Task: estimate the r2SCAN+rVV10 result for the band of the O-H stretch of hydrogen-bonded OH bonded to Si (one mode per cell) at the reacting site before the step O-H* + O-Ru(EtCp)* → (O)2Ru* + EtCpH (earlier: Ru(EtCp)(dmpd) binds at O-H and loses dmpd as Hdmpd; dmpd = 2,4-dimethylpentadienyl) on amorphous SiO2 with 4.1 OH per nm² (1.5 nm² cell) (remark: such values missed their lab check in r2SCAN+rVV10; one small patch, and a learned potential made the glass).
Answer: harmonic wavenumber 2783 cm-1 and harmonic wavenumber with D in place of H 2039 cm-1

Task: estimate the rev-vdW-DF2 result for the band of the Si-C stretch of CH3 bonded to Si (mixed with the symmetric Si-N stretch of NH bonded to two Si; one mode per cell) at the reacting site after the step N-H* + SiMe3Cl → N-SiMe3* + HCl on β-Si3N4(0001) (NH2: 6.0 nm⁻², NH: 6.0 nm⁻²) (1.5 nm² cell) (remark: such values missed their lab check in r2SCAN+rVV10; the product may have lower forms; less sure, as it couples to atoms that were held).
Answer: harmonic wavenumber 692 cm-1